First-principles data

r²SCAN run on C15 CaPd2 in Fd-3m finished: enthalpy of formation = -0.72 eV per atom
HSE06 (on a learned potential's structures, which DFT didn't relax again where its forces were small, with any size correction from that potential's own relaxations, and in HSE06's lattice) run on orthorhombic CaSc2O4 in Pnma, orthorhombic (remark: here with no correction for the supercell's size) finished: copper interstitial migration energy along the most favorable pathway (HSE06) = 0.166 eV
r2SCAN+U run on orthorhombic LuWO4 in Cmmm, orthorhombic finished: largest atom-resolved magnetic moment = 0.44 μB, net magnetization = 0.00 T, ferromagnetic stabilization energy relative to the lowest competing magnetic order = -1 meV per magnetic atom
GGA-PBEsol run on MgNbFe4 in F-43m finished: net magnetization = 0.94 μB/atom